DFT results

1. (2×1)-reconstructed Si(100) surface with each dimer atom capped by one H, surface Si atom (bonded to H and 2 Si, and to F of the adsorbate; 0.1 Å above the adsorbate-free surface's top heavy atom; one of 2 alike) beside reacted XeF2 (split into Xe (with no bond to the surface) and 2 × F (on Si)), at a coverage of 0.85/nm²: HSE06 ΔSCF on r²SCAN+rVV10 geometries (remark: its lab check passed, but had no case like this; other products may be lower) silicon 2p3/2 ionisation energy referred to the adsorbate-free surface's vacuum level after calibration against a single measured line 105.27 eV, Si 2p3/2 binding energy shift relative to the substrate peak 1.36 eV
2. clean Si-Co-Si trilayer-terminated CoSi$_2$(111): r²SCAN ΔSCF on r²SCAN+rVV10 geometries (remark: its lab check passed, but had no case like this) BE(Si 2p3/2, bulk interior) rel. to E$_F$, calibrated to one expt. line 99.39 eV
3. dried amorphous SiO$_2$ substrate with exposed, strained silicon sites and 1.4 × 10¹⁴ free OH groups per cm², surface Si atom (bonded to 4 O, and to O of the adsorbate; 1.5 Å below the adsorbate-free surface's top heavy atom) beside intact adsorbed EtOH, at a coverage of 0.69/nm²: HSE06 ΔSCF on r²SCAN+rVV10 geometries (remark: its lab check passed, but had no case like this; one small patch, and a learned potential made the glass; the surface is metastable, as it has a lower form) silicon 2p3/2 ionisation energy referred to the adsorbate-free surface's vacuum level after calibration against a single measured line 109.66 eV, Si 2p3/2 binding energy shift relative to the substrate peak 0.81 eV
4. bare C54-TiSi2(001), Si atom (bonded to 2 H and 2 I) of intact adsorbed SiH2I2, coverage 0.64 per nm²: PBEsol ΔSCF on r²SCAN+rVV10 geometries (remark: its lab check passed, but had no case like this; the thin slab distorts; the surface is metastable, as it has a lower form; at best metastable, as a reacted form is lower) Si 2p3/2 core-level binding energy relative to E$_F$ (calibrated against one experimental peak) 101.07 eV, Si 2p3/2 binding energy shift relative to the substrate peak 1.91 eV
5. amorphous Si$_3$N$_4$ with NH$_2$ and NH surface densities of 4.3 and 4.3 nm⁻², respectively: HSE06 ΔSCF on r²SCAN+rVV10 geometries (remark: its lab check passed, but had no case like this; one small patch, and a learned potential made the glass; the surface is metastable, as it has a lower form) interior Si 2p3/2 BE (depth ≈ 5 Å, vs. E$_{vac}$, one-point calibration to experiment) 105.27 eV, interior N 1s BE (depth ≈ 5 Å, vs. E$_{vac}$, one-point calibration to experiment) 401.07 eV
6. clean NiSi(010) (Pnma setting, b the shortest axis), surface Si atom (bonded to 4 Ni and Si, and to N of the adsorbate; 0.1 Å above the adsorbate-free surface's top heavy atom) beside adsorbed atomic N, at a coverage of 0.89/nm²: r²SCAN ΔSCF on r²SCAN+rVV10 geometries (remark: its lab check passed, but had no case like this; the thin slab distorts; the surface is metastable, as it has a lower form) Si 2p3/2 core-level binding energy relative to E$_F$ (calibrated against one experimental peak) 99.64 eV, Si 2p3/2 binding energy shift relative to the substrate peak 0.08 eV, ΔBE_initial(Si 2p3/2) vs. substrate peak -0.05 eV, Si 2p3/2 core-level shift from the substrate line (final-state part only) 0.13 eV
7. hydroxylated α-Al$_2$O$_3$(0001) surface with 15.3 bridging OH groups per nm², Si atom (bonded to 4 F, and to O of the surface) of intact adsorbed SiF4, at a coverage of 0.73/nm²: HSE06 ΔSCF on r²SCAN+rVV10 geometries (remark: its lab check passed, but had no case like this; a bond of the surface opens) silicon 2p3/2 ionisation energy referred to the adsorbate-free surface's vacuum level after calibration against a single measured line 108.41 eV
8. gaseous disilane (Si2H6), Si atom (bonded to 3 H and Si; one of 2 alike), isolated molecule: HSE06 ΔSCF on r²SCAN+rVV10 geometries Si 2p3/2 CEBE (vs. vacuum, calibrated to one measured line) 106.60 eV, Si 2p3/2 XPS peak shift in binding energy, referenced to Si with 4 bonded H neighbours in SiH$_4$ vapour -0.50 eV